Compound & Case & Theory & Remark & Lower end of the estimated range of log10 of the TiC(100) versus SiOCH uptake-rate ratio at 250 °C & Lower end of the estimated range of log10 of the TiC(100) versus SiOCH uptake-rate ratio at 350 °C & log10(r_TiC(100)/r_SiOCH) upper bound (250 °C) & log10(r_TiC(100)/r_SiOCH) upper bound (350 °C) \\
\hline
bare TiC(100) versus methylated amorphous SiO2 (a model of SiOCH), with 2.8 Si-CH3 and 1.4 OH per nm² & initial uptake of tricarbonyl(2,3-dimethylbutadiene)ruthenium with no inhibitor, precursor partial pressure 10 Pa & transition-state theory on r²SCAN+rVV10 (no better than guessing on published processes) & this method missed its lab check on sticking probabilities; first steps on ideal surfaces, not a film's selectivity; one patch of a glass that a learned potential made; the limits are for a further step that takes 1 s or no time; the slab may have a lower form; this approach missed its lab check on selectivity; uptake on SiOCH may be too low; uptake on TiC(100) may be too high & 11.9 & 8.5 & 13.5 & 13.5 \\